First-principles data

| crystal | system | method | remark | Al 2p3/2 relative binding energy (substrate line set to zero) [eV] | initial-state component of the Al 2p3/2 binding energy shift with respect to the substrate line [eV] | ΔBE_final(Al 2p3/2) vs. substrate peak [eV] |
|---|---|---|---|---|---|---|
| bare AlN(10-10) | surface Al atom (bonded to 3 N, and to O of the adsorbate; level with the adsorbate-free surface's top heavy atom; Al-N 1.87 to 1.90 Å, Al-adsorbate O 1.88 Å; one of 3 alike) beside intact adsorbed Mo(CO)6, coverage 1.08 per nm² | r²SCAN ΔSCF on r²SCAN+rVV10 geometries | its lab check passed, but had no case like this; a bond of the surface opens | 1.33 | 1.18 | 0.15 |